Calculated properties

Compound, Space group, Method, Remark, Result
Y3MnAl3Si2, P-62m, PBEsol+DMFT, not the ground state, largest lasting moment of a d shell in the paramagnet 2.312 μB; largest instantaneous moment of a d shell 2.786 μB
monoclinic Cu₃MgS₂Te₂, C2, GGA-PBEsol, -, density 5.224 g/cm³; mean distance to the nearest neighbour 2.326 Å; lattice constant a 10.82 Å; lattice constant b 6.261 Å; lattice constant c 5.309 Å; β of the conventional cell 109.2 °